Computed values

PET-OMat-S (machine-learned potential) gives Cs2TiF4Cl2 in C2/m (at 3 GPa) a lowest optical phonon at the zone centre (negative if imaginary) of 45.38 cm⁻¹.
r2SCAN predicts that CsRbBr2F2 in I4mm has a volume of 29.0 Å³ per atom.